Relaxed structures from a DFT study of interstitial Na at the Si core of the Frank partial of vacancy type in SiC (P63mc)

They can include metastable forms and reference structures, such as a clean host or a free molecule. Learned potentials proposed many of the starting structures, and made any amorphous part.

The defect in the perfect supercell (C384NaSi384, charge +1), relaxed in r2SCAN:
769
Lattice="15.992 -20.1532 0 15.992 20.1532 0 0 0 12.3107" pbc="T T T"
C 15.984 -18.243 0
Si 17.768 -17.623 0
C 17.769 -15.736 0
Si 15.99 -15.109 0
C 10.661 -13.227 0
C 15.992 -13.225 0
C 21.324 -13.224 0
Si 14.214 -12.593 0
Si 19.547 -12.593 0
C 8.885 -10.703 0
C 14.215 -10.7 0
C 19.546 -10.7 0
Si 10.662 -10.079 0
Si 15.992 -10.076 0
Si 21.323 -10.076 0
C 10.664 -8.19 0
C 15.993 -8.188 0
C 21.322 -8.189 0
Si 7.118 -7.571 0
Si 12.441 -7.559 0
Si 17.769 -7.557 0
Si 23.098 -7.558 0
C 7.128 -5.679 0
C 12.443 -5.664 0
C 17.77 -5.663 0
C 23.098 -5.664 0
Si 5.36 -5.08 0
Si 10.669 -5.042 0
Si 15.994 -5.039 0
Si 21.321 -5.039 0
Si 26.648 -5.041 0
C 5.426 -3.192 0
C 10.671 -3.152 0
C 15.994 -3.151 0
C 21.321 -3.151 0
C 26.649 -3.151 0
Si 3.725 -2.601 0
Si 8.9 -2.52 0
Si 14.219 -2.52 0
Si 19.545 -2.519 0
Si 24.87 -2.52 0
Na 1.779 -1.595 0
C 3.62 -0.61 0
C 8.893 -0.625 0
C 14.218 -0.625 0
C 19.545 -0.625 0
C 24.872 -0.625 0
C 30.178 -0.622 0
Si 5.373 0.019 0
Si 10.671 0 0
Si 15.994 -0.001 0
Si 21.32 -0.001 0
Si 26.644 0.001 0
Si 31.912 0.05 0
C 5.343 1.9 0
C 10.665 1.888 0
C 15.993 1.888 0
C 21.322 1.888 0
C 26.651 1.888 0
Si 7.121 2.528 0
Si 12.443 2.519 0
Si 17.77 2.518 0
Si 23.097 2.519 0
Si 28.424 2.522 0
C 7.112 4.419 0
C 12.44 4.413 0
C 17.769 4.413 0
C 23.099 4.414 0
C 28.429 4.415 0
Si 5.336 5.045 0
Si 10.664 5.038 0
Si 15.993 5.036 0
Si 21.322 5.037 0
Si 26.651 5.039 0
C 10.662 6.926 0
C 15.992 6.925 0
C 21.323 6.926 0
Si 8.886 7.558 0
Si 14.215 7.554 0
Si 19.546 7.555 0
Si 24.876 7.556 0
C 8.884 9.452 0
C 14.215 9.45 0
C 19.547 9.451 0
Si 10.661 10.074 0
Si 15.992 10.07 0
Si 21.325 10.071 0
C 10.66 11.963 0
C 15.992 11.962 0
C 21.326 11.962 0
Si 12.435 12.592 0
Si 17.769 12.589 0
C 12.436 14.489 0
C 17.768 14.489 0
Si 15.986 15.1 0
C 15.984 17 0
Si 14.198 17.632 0
Si 15.093 -17.619 1.547
C 15.101 -15.732 1.54
Si 13.322 -15.11 1.539
Si 18.659 -15.109 1.54
C 13.326 -13.225 1.539
C 18.658 -13.225 1.539
Si 11.548 -12.595 1.539
Si 16.88 -12.592 1.539
C 11.55 -10.701 1.539
C 16.881 -10.7 1.539
C 22.211 -10.701 1.539
Si 7.998 -10.082 1.54
Si 13.327 -10.077 1.539
Si 18.657 -10.076 1.539
C 8 -8.193 1.541
C 13.328 -8.189 1.539
C 18.657 -8.188 1.539
C 23.987 -8.189 1.539
Si 9.778 -7.561 1.54
Si 15.105 -7.557 1.539
Si 20.434 -7.557 1.539
Si 25.762 -7.56 1.539
C 9.781 -5.666 1.54
C 15.106 -5.663 1.539
C 20.434 -5.663 1.539
C 25.763 -5.664 1.538
Si 8.009 -5.046 1.542
Si 13.331 -5.04 1.539
Si 18.657 -5.039 1.539
Si 23.984 -5.04 1.539
C 2.669 -3.154 1.544
C 8.019 -3.155 1.544
C 13.331 -3.151 1.539
C 18.657 -3.151 1.539
C 23.985 -3.151 1.538
C 29.312 -3.151 1.543
Si 11.558 -2.52 1.54
Si 16.882 -2.52 1.539
Si 22.207 -2.52 1.539
Si 27.53 -2.52 1.54
C 6.235 -0.626 1.543
C 11.555 -0.625 1.539
C 16.881 -0.625 1.539
C 22.209 -0.625 1.539
C 27.531 -0.625 1.541
Si 8.013 0.002 1.542
Si 13.332 -0.001 1.539
Si 18.657 -0.001 1.539
Si 23.983 0 1.539
Si 29.299 0.003 1.547
C 2.669 1.91 1.545
C 8.002 1.889 1.54
C 13.329 1.888 1.539
C 18.657 1.888 1.539
C 23.986 1.888 1.539
C 29.314 1.89 1.541
Si 4.456 2.533 1.541
Si 9.78 2.521 1.54
Si 15.106 2.518 1.539
Si 20.433 2.519 1.539
Si 25.76 2.52 1.539
C 4.445 4.42 1.539
C 9.775 4.414 1.539
C 15.105 4.413 1.539
C 20.434 4.413 1.539
C 25.764 4.414 1.539
Si 8 5.041 1.54
Si 13.328 5.036 1.539
Si 18.657 5.036 1.539
Si 23.986 5.037 1.539
C 7.997 6.927 1.539
C 13.327 6.925 1.539
C 18.658 6.925 1.539
C 23.988 6.926 1.539
Si 6.221 7.56 1.539
Si 11.55 7.556 1.539
Si 16.881 7.554 1.539
Si 22.211 7.555 1.539
C 11.549 9.45 1.539
C 16.881 9.45 1.539
C 22.212 9.451 1.539
Si 7.996 10.076 1.539
Si 13.325 10.071 1.539
Si 18.658 10.071 1.539
C 13.325 11.961 1.539
C 18.658 11.963 1.539
Si 15.1 12.586 1.539
Si 20.437 12.587 1.54
C 15.099 14.485 1.542
C 20.44 14.486 1.538
Si 13.319 15.109 1.541
Si 18.66 15.1 1.542
Si 6.259 -2.52 1.557
C 0.855 -0.61 1.593
Si 2.701 0.051 1.599
Si 16.795 17.552 1.681
C 15.985 -18.252 3.085
Si 17.764 -17.619 3.088
C 17.767 -15.732 3.079
Si 15.989 -15.107 3.08
C 10.661 -13.227 3.078
C 15.991 -13.223 3.078
C 21.324 -13.225 3.078
Si 14.214 -12.593 3.078
Si 19.547 -12.593 3.078
C 8.885 -10.703 3.079
C 14.215 -10.7 3.078
C 19.546 -10.7 3.078
Si 10.662 -10.078 3.078
Si 15.992 -10.076 3.078
Si 21.323 -10.076 3.078
C 10.664 -8.19 3.079
C 15.993 -8.188 3.078
C 21.322 -8.189 3.078
Si 7.111 -7.562 3.078
Si 12.441 -7.558 3.078
Si 17.77 -7.557 3.078
Si 23.098 -7.558 3.078
C 7.112 -5.665 3.078
C 12.442 -5.664 3.078
C 17.77 -5.663 3.078
C 23.098 -5.664 3.077
Si 5.337 -5.044 3.079
Si 10.668 -5.041 3.079
Si 15.994 -5.039 3.078
Si 21.321 -5.039 3.077
Si 26.647 -5.042 3.078
C 5.339 -3.15 3.078
C 10.671 -3.152 3.08
C 15.994 -3.151 3.078
C 21.321 -3.151 3.077
C 26.646 -3.152 3.078
Si 3.563 -2.521 3.087
Si 8.901 -2.52 3.083
Si 14.22 -2.52 3.078
Si 19.544 -2.519 3.077
Si 24.868 -2.52 3.078
C 3.569 -0.622 3.099
C 8.894 -0.625 3.08
C 14.218 -0.625 3.078
C 19.545 -0.625 3.078
C 24.87 -0.625 3.078
C 30.194 -0.626 3.085
Si 5.349 0.003 3.085
Si 10.671 0 3.079
Si 15.995 -0.001 3.078
Si 21.32 -0.001 3.078
Si 26.642 0.001 3.08
Si 31.961 0.02 3.107
C 5.335 1.889 3.078
C 10.665 1.888 3.078
C 15.993 1.888 3.078
C 21.322 1.888 3.078
C 26.649 1.888 3.078
Si 7.115 2.522 3.079
Si 12.443 2.519 3.078
Si 17.77 2.518 3.078
Si 23.097 2.519 3.078
Si 28.423 2.523 3.08
C 7.11 4.415 3.078
C 12.44 4.413 3.078
C 17.77 4.413 3.078
C 23.099 4.414 3.078
C 28.428 4.416 3.078
Si 5.334 5.043 3.079
Si 10.664 5.037 3.078
Si 15.993 5.036 3.078
Si 21.322 5.037 3.078
Si 26.65 5.039 3.078
C 10.662 6.925 3.078
C 15.992 6.925 3.078
C 21.323 6.926 3.078
Si 8.886 7.558 3.078
Si 14.215 7.554 3.078
Si 19.546 7.555 3.078
Si 24.876 7.556 3.078
C 14.215 9.449 3.078
C 8.884 9.451 3.078
C 19.546 9.451 3.078
Si 10.66 10.073 3.078
Si 15.991 10.069 3.078
Si 21.324 10.072 3.078
C 10.659 11.963 3.078
C 15.99 11.96 3.079
C 21.324 11.963 3.079
Si 12.434 12.59 3.078
Si 17.769 12.586 3.079
C 12.434 14.487 3.078
C 17.765 14.486 3.081
Si 15.976 15.071 3.097
Si 14.176 17.633 3.096
C 15.942 16.96 3.152
Si 15.095 -17.622 4.622
C 15.1 -15.733 4.619
Si 13.322 -15.11 4.617
Si 18.658 -15.109 4.618
C 13.325 -13.225 4.617
C 18.658 -13.224 4.617
Si 11.548 -12.594 4.617
Si 16.881 -12.592 4.617
C 11.55 -10.701 4.617
C 16.881 -10.7 4.617
C 22.211 -10.701 4.617
Si 7.997 -10.079 4.617
Si 13.327 -10.076 4.617
Si 18.658 -10.075 4.617
C 7.997 -8.19 4.617
C 13.328 -8.189 4.617
C 18.658 -8.188 4.617
C 23.986 -8.19 4.616
Si 9.776 -7.559 4.617
Si 15.105 -7.557 4.617
Si 20.434 -7.557 4.617
Si 25.761 -7.56 4.616
C 9.776 -5.664 4.617
C 15.106 -5.663 4.617
C 20.434 -5.663 4.616
C 25.761 -5.665 4.616
Si 8.002 -5.041 4.618
Si 13.331 -5.04 4.617
Si 18.658 -5.039 4.617
Si 23.983 -5.04 4.616
C 2.662 -3.151 4.619
C 8.002 -3.151 4.617
C 13.332 -3.151 4.617
C 18.658 -3.151 4.616
C 23.982 -3.151 4.616
C 29.298 -3.157 4.626
Si 6.229 -2.519 4.62
Si 11.559 -2.52 4.618
Si 16.882 -2.52 4.617
Si 22.206 -2.52 4.616
Si 27.523 -2.52 4.621
C 0.884 -0.626 4.624
C 6.228 -0.625 4.62
C 11.556 -0.625 4.617
C 16.881 -0.625 4.616
C 22.207 -0.625 4.616
C 27.532 -0.625 4.619
Si 2.665 0.004 4.628
Si 8.007 0 4.619
Si 13.332 -0.001 4.617
Si 18.657 -0.001 4.616
Si 23.981 0 4.617
Si 29.303 0.003 4.622
C 2.664 1.89 4.618
C 8 1.888 4.617
C 13.329 1.888 4.617
C 18.658 1.888 4.617
C 23.985 1.888 4.617
C 29.313 1.89 4.618
Si 4.445 2.523 4.618
Si 9.778 2.52 4.617
Si 15.106 2.518 4.617
Si 20.433 2.519 4.617
Si 25.759 2.521 4.617
C 4.442 4.415 4.616
C 9.774 4.413 4.617
C 15.105 4.413 4.617
C 20.434 4.413 4.617
C 25.763 4.414 4.617
Si 7.999 5.039 4.617
Si 13.328 5.036 4.617
Si 18.658 5.036 4.617
Si 23.986 5.038 4.617
C 7.997 6.926 4.617
C 13.327 6.925 4.617
C 18.658 6.925 4.617
C 23.987 6.926 4.617
Si 6.22 7.559 4.617
Si 11.55 7.555 4.617
Si 16.881 7.553 4.616
Si 22.211 7.556 4.617
C 11.548 9.449 4.617
C 16.881 9.448 4.616
C 22.212 9.451 4.617
Si 7.995 10.075 4.617
Si 13.324 10.069 4.617
Si 18.658 10.071 4.617
C 13.322 11.957 4.617
C 18.658 11.962 4.617
Si 15.097 12.578 4.621
Si 20.436 12.592 4.617
C 15.091 14.471 4.627
C 20.434 14.49 4.616
Si 13.314 15.105 4.62
Si 18.657 15.109 4.619
Si 16.877 17.633 4.644
C 15.988 -18.262 6.155
Si 17.766 -17.627 6.155
C 17.767 -15.736 6.155
Si 15.99 -15.108 6.155
C 10.66 -13.226 6.155
C 15.992 -13.223 6.155
C 21.323 -13.227 6.155
Si 14.214 -12.593 6.155
Si 19.547 -12.593 6.155
C 8.885 -10.701 6.155
C 14.216 -10.7 6.155
C 19.546 -10.7 6.155
Si 10.662 -10.078 6.155
Si 15.992 -10.075 6.155
Si 21.323 -10.076 6.155
C 10.663 -8.189 6.155
C 15.993 -8.188 6.155
C 21.322 -8.189 6.155
Si 7.11 -7.56 6.155
Si 12.441 -7.558 6.155
Si 17.77 -7.557 6.155
Si 23.098 -7.558 6.155
C 7.109 -5.663 6.155
C 12.441 -5.663 6.155
C 17.77 -5.663 6.155
C 23.098 -5.664 6.155
Si 5.334 -5.042 6.155
Si 10.666 -5.04 6.155
Si 15.994 -5.039 6.155
Si 21.321 -5.039 6.155
Si 26.643 -5.043 6.155
C 5.333 -3.15 6.155
C 10.667 -3.151 6.155
C 15.995 -3.151 6.155
C 21.321 -3.151 6.155
C 26.639 -3.153 6.155
Si 3.558 -2.519 6.155
Si 8.893 -2.52 6.155
Si 14.22 -2.52 6.155
Si 19.544 -2.519 6.155
Si 24.865 -2.52 6.155
C 3.557 -0.625 6.155
C 8.892 -0.625 6.155
C 14.219 -0.625 6.155
C 19.544 -0.625 6.155
C 24.869 -0.625 6.155
C 30.2 -0.625 6.155
Si 5.338 0.002 6.155
Si 10.67 -0.001 6.155
Si 15.995 -0.001 6.155
Si 21.32 -0.001 6.155
Si 26.641 0.001 6.155
Si 31.974 0.005 6.155
C 5.332 1.888 6.155
C 10.665 1.888 6.155
C 15.994 1.888 6.155
C 21.321 1.888 6.155
C 26.648 1.889 6.155
Si 7.112 2.521 6.155
Si 12.442 2.519 6.155
Si 17.77 2.518 6.155
Si 23.096 2.519 6.155
Si 28.422 2.523 6.155
C 7.109 4.414 6.155
C 12.44 4.413 6.155
C 17.77 4.413 6.155
C 23.099 4.414 6.155
C 28.427 4.416 6.155
Si 5.333 5.04 6.155
Si 10.664 5.037 6.155
Si 15.993 5.035 6.155
Si 21.322 5.037 6.155
Si 26.649 5.04 6.155
C 10.662 6.925 6.155
C 15.992 6.925 6.155
C 21.323 6.926 6.155
Si 8.885 7.557 6.155
Si 14.215 7.553 6.155
Si 19.546 7.555 6.155
Si 24.875 7.557 6.155
C 14.215 9.448 6.155
C 8.883 9.451 6.155
C 19.547 9.45 6.155
Si 10.659 10.072 6.155
Si 15.992 10.066 6.155
Si 21.323 10.073 6.155
C 10.657 11.961 6.155
C 15.992 11.955 6.155
C 21.323 11.964 6.155
Si 12.432 12.588 6.155
Si 17.768 12.588 6.155
C 12.428 14.484 6.155
C 17.765 14.487 6.155
Si 15.986 15.101 6.155
C 15.98 16.994 6.155
Si 14.2 17.633 6.155
Si 15.095 -17.622 7.689
C 15.1 -15.733 7.692
Si 13.322 -15.11 7.693
Si 18.658 -15.109 7.693
C 13.325 -13.225 7.694
C 18.658 -13.224 7.694
Si 11.548 -12.594 7.694
Si 16.881 -12.592 7.694
C 11.55 -10.701 7.694
C 16.881 -10.7 7.694
C 22.211 -10.701 7.694
Si 7.997 -10.079 7.694
Si 13.327 -10.076 7.694
Si 18.658 -10.075 7.694
C 7.998 -8.19 7.694
C 13.328 -8.189 7.694
C 18.658 -8.188 7.694
C 23.986 -8.19 7.694
Si 9.776 -7.559 7.694
Si 15.105 -7.557 7.694
Si 20.434 -7.557 7.694
Si 25.761 -7.56 7.694
C 9.776 -5.664 7.694
C 15.106 -5.663 7.694
C 20.434 -5.663 7.694
C 25.76 -5.665 7.695
Si 8.002 -5.041 7.693
Si 13.331 -5.04 7.694
Si 18.658 -5.039 7.694
Si 23.983 -5.04 7.695
C 2.662 -3.151 7.692
C 8.002 -3.151 7.693
C 13.332 -3.151 7.693
C 18.658 -3.151 7.694
C 23.982 -3.151 7.695
C 29.298 -3.157 7.685
Si 6.229 -2.519 7.691
Si 11.558 -2.52 7.693
Si 16.882 -2.519 7.694
Si 22.206 -2.52 7.695
Si 27.524 -2.52 7.69
C 0.885 -0.626 7.687
C 6.229 -0.625 7.691
C 11.556 -0.625 7.694
C 16.881 -0.625 7.694
C 22.207 -0.625 7.694
C 27.532 -0.625 7.692
Si 2.665 0.004 7.683
Si 8.007 0.001 7.692
Si 13.332 -0.001 7.694
Si 18.657 -0.001 7.694
Si 23.981 0 7.694
Si 29.303 0.003 7.689
C 2.664 1.89 7.693
C 8 1.888 7.694
C 13.329 1.888 7.694
C 18.658 1.888 7.694
C 23.985 1.888 7.694
C 29.313 1.89 7.692
Si 4.445 2.523 7.693
Si 9.778 2.52 7.694
Si 15.106 2.518 7.694
Si 20.433 2.519 7.694
Si 25.759 2.521 7.694
C 4.442 4.415 7.694
C 9.774 4.413 7.694
C 15.105 4.413 7.694
C 20.434 4.413 7.694
C 25.763 4.414 7.694
Si 7.999 5.039 7.694
Si 13.328 5.036 7.694
Si 18.658 5.036 7.694
Si 23.986 5.038 7.694
C 7.997 6.926 7.694
C 13.327 6.925 7.694
C 18.658 6.925 7.694
C 23.987 6.926 7.694
Si 6.22 7.559 7.694
Si 11.55 7.555 7.694
Si 16.881 7.553 7.695
Si 22.211 7.556 7.694
C 11.548 9.449 7.694
C 16.881 9.448 7.695
C 22.212 9.451 7.694
Si 7.995 10.075 7.694
Si 13.324 10.069 7.694
Si 18.658 10.071 7.694
C 13.322 11.957 7.694
C 18.658 11.962 7.694
Si 15.097 12.578 7.69
Si 20.436 12.592 7.694
C 15.091 14.471 7.684
C 20.434 14.49 7.695
Si 13.314 15.105 7.691
Si 18.657 15.109 7.692
Si 16.877 17.633 7.667
C 15.985 -18.252 9.225
Si 17.764 -17.619 9.223
C 17.767 -15.732 9.231
Si 15.989 -15.107 9.231
C 10.661 -13.227 9.233
C 15.991 -13.223 9.232
C 21.324 -13.225 9.233
Si 14.214 -12.593 9.233
Si 19.547 -12.593 9.233
C 8.885 -10.703 9.232
C 14.215 -10.7 9.233
C 19.546 -10.7 9.233
Si 10.662 -10.078 9.232
Si 15.992 -10.076 9.233
Si 21.323 -10.076 9.233
C 10.664 -8.19 9.232
C 15.993 -8.188 9.233
C 21.322 -8.189 9.233
Si 7.111 -7.562 9.233
Si 12.441 -7.558 9.233
Si 17.77 -7.557 9.233
Si 23.098 -7.558 9.233
C 7.112 -5.665 9.233
C 12.442 -5.664 9.232
C 17.77 -5.663 9.233
C 23.098 -5.664 9.233
Si 5.337 -5.043 9.232
Si 10.668 -5.041 9.232
Si 15.994 -5.039 9.233
Si 21.321 -5.039 9.233
Si 26.647 -5.042 9.233
C 5.339 -3.15 9.233
C 10.671 -3.152 9.231
C 15.994 -3.151 9.233
C 21.321 -3.151 9.233
C 26.646 -3.152 9.232
Si 3.563 -2.521 9.224
Si 8.901 -2.52 9.228
Si 14.22 -2.52 9.233
Si 19.544 -2.519 9.233
Si 24.868 -2.52 9.233
C 3.569 -0.622 9.212
C 8.894 -0.625 9.23
C 14.218 -0.625 9.233
C 19.545 -0.625 9.233
C 24.87 -0.625 9.232
C 30.194 -0.626 9.225
Si 5.349 0.003 9.226
Si 10.671 0 9.232
Si 15.994 -0.001 9.233
Si 21.32 -0.001 9.233
Si 26.643 0.001 9.231
Si 31.961 0.02 9.203
C 5.335 1.89 9.232
C 10.665 1.888 9.232
C 15.993 1.888 9.233
C 21.322 1.888 9.233
C 26.649 1.888 9.232
Si 7.115 2.522 9.232
Si 12.443 2.519 9.233
Si 17.77 2.518 9.233
Si 23.097 2.519 9.233
Si 28.423 2.523 9.231
C 7.11 4.415 9.233
C 12.44 4.413 9.233
C 17.77 4.413 9.233
C 23.099 4.414 9.233
C 28.428 4.416 9.232
Si 5.334 5.042 9.231
Si 10.664 5.037 9.233
Si 15.993 5.036 9.233
Si 21.322 5.037 9.233
Si 26.65 5.039 9.233
C 10.662 6.925 9.233
C 15.992 6.925 9.233
C 21.323 6.926 9.233
Si 8.886 7.558 9.233
Si 14.215 7.554 9.233
Si 19.546 7.555 9.233
Si 24.876 7.556 9.232
C 14.215 9.449 9.233
C 8.884 9.451 9.233
C 19.546 9.451 9.233
Si 10.66 10.073 9.233
Si 15.991 10.069 9.233
Si 21.324 10.072 9.232
C 10.659 11.963 9.233
C 15.99 11.96 9.232
C 21.324 11.963 9.232
Si 12.434 12.59 9.233
Si 17.769 12.586 9.232
C 12.434 14.487 9.232
C 17.765 14.486 9.23
Si 15.977 15.071 9.214
C 15.942 16.96 9.159
Si 14.176 17.633 9.215
Si 16.794 17.552 10.629
C 0.856 -0.61 10.717
Si 2.702 0.051 10.712
Si 15.093 -17.619 10.763
C 15.101 -15.732 10.77
Si 13.322 -15.11 10.771
Si 18.659 -15.109 10.771
C 13.326 -13.225 10.772
C 18.658 -13.225 10.772
Si 11.548 -12.595 10.772
Si 16.88 -12.592 10.772
C 11.55 -10.701 10.772
C 16.881 -10.7 10.772
C 22.211 -10.701 10.772
Si 7.998 -10.082 10.771
Si 13.327 -10.077 10.772
Si 18.657 -10.076 10.772
C 8 -8.193 10.77
C 13.328 -8.189 10.772
C 18.657 -8.188 10.772
C 23.987 -8.189 10.772
Si 9.778 -7.561 10.771
Si 15.105 -7.557 10.772
Si 20.434 -7.557 10.772
Si 25.762 -7.56 10.772
C 9.781 -5.666 10.771
C 15.106 -5.663 10.772
C 20.434 -5.663 10.772
C 25.763 -5.664 10.772
Si 8.009 -5.046 10.769
Si 13.331 -5.04 10.772
Si 18.657 -5.039 10.772
Si 23.984 -5.04 10.772
C 2.669 -3.154 10.767
C 8.018 -3.155 10.767
C 13.331 -3.151 10.772
C 18.657 -3.151 10.772
C 23.985 -3.151 10.772
C 29.312 -3.151 10.768
Si 6.259 -2.52 10.754
Si 11.558 -2.52 10.771
Si 16.882 -2.52 10.772
Si 22.207 -2.52 10.772
Si 27.53 -2.52 10.771
C 6.235 -0.626 10.768
C 11.555 -0.625 10.771
C 16.881 -0.625 10.772
C 22.209 -0.625 10.772
C 27.531 -0.625 10.769
Si 8.013 0.002 10.769
Si 13.332 -0.001 10.772
Si 18.657 -0.001 10.772
Si 23.983 0 10.772
Si 29.299 0.003 10.764
C 2.669 1.91 10.766
C 8.002 1.889 10.771
C 13.329 1.888 10.772
C 18.657 1.888 10.772
C 23.986 1.888 10.772
C 29.314 1.89 10.77
Si 4.456 2.533 10.77
Si 9.78 2.521 10.771
Si 15.106 2.518 10.772
Si 20.433 2.519 10.772
Si 25.76 2.52 10.772
C 4.445 4.42 10.772
C 9.775 4.414 10.772
C 15.105 4.413 10.772
C 20.434 4.413 10.772
C 25.764 4.414 10.772
Si 8 5.041 10.771
Si 13.328 5.036 10.772
Si 18.657 5.036 10.772
Si 23.986 5.037 10.772
C 7.997 6.927 10.771
C 13.327 6.925 10.772
C 18.658 6.925 10.772
C 23.988 6.926 10.772
Si 6.221 7.56 10.771
Si 11.55 7.556 10.772
Si 16.881 7.554 10.772
Si 22.211 7.555 10.772
C 11.549 9.45 10.772
C 16.881 9.45 10.772
C 22.212 9.451 10.771
Si 7.996 10.076 10.772
Si 13.325 10.071 10.772
Si 18.658 10.071 10.772
C 13.325 11.961 10.772
C 18.658 11.963 10.772
Si 15.1 12.586 10.772
Si 20.437 12.587 10.771
C 15.099 14.485 10.769
C 20.44 14.486 10.772
Si 13.319 15.109 10.77
Si 18.66 15.1 10.769
